{"formula": "Fe₂CoNi₅", "sg": "No. 65", "xc": "DFT-PBEsol", "excess enthalpy over a mechanical mixture of Cmmm Co₃Ni₅ and Cmmm Fe₃Ni₅ [meV/atom]": -35.89, "polycrystalline Poisson's ratio ν (Hill average)": 0.282, "aggregate compressional wave velocity VP [km/s]": 6.500, "shear sound speed (polycrystalline) [km/s]": 3.579, "Debye characteristic temperature from elastic data [K]": 540.9}